{"formula": "ordered Cd0.75Mg0.25Se0.25Te0.75", "sg": "Pmm2", "xc": "r²SCAN", "average volume per atom [Å3/atom]": 33.2}
{"formula": "AlV3Nb2", "sg": "R-3m", "xc": "PBEsol", "N(E) within ~0.4 eV of EF [states/eV per atom]": 1.071}
{"formula": "Ca2PH", "sg": "P-3m1", "xc": "r²SCAN", "formation enthalpy [eV/atom]": -0.82}
{"formula": "ordered In0.2Sc0.2Al0.6N", "sg": "R3m", "xc": "PBEsol", "εs": 10.7}